DFT results

With AM05, we obtain for monoclinic RbTaP$_{2}$O$_{8}$ [C2/m, No. 12] (remark: doubtful) a hole effective mass (harmonic mean over directions) of 3.557 m0.
With LAK, we obtain for 24R-SiC [R3m, No. 160] a hole effective mass (harmonic mean over directions) of 0.598 m0. Experimentally, SiC (6H, P63mc) has a hole mass of 1 m_e (p-type, Hall measurements).
Calculations on SnBi4S7 [Cm] with WC yield a hole effective mass (harmonic mean over directions) of 0.574 m0.
Calculations on trigonal Mg$_{5}$HgS$_{4}$Se$_{2}$ [P3m1, No. 156] (-4.5% equibiaxial strain in (11$\bar{2}$0)) with DFT-PBEsol yield a hole effective mass (harmonic mean over directions) of 0.506 m0, a median photon energy hν for optical transitions of 5.993 eV, a strain energy of 17.27 meV atom⁻¹ and a mean in-plane stress (negative in compression) of -2.164 GPa.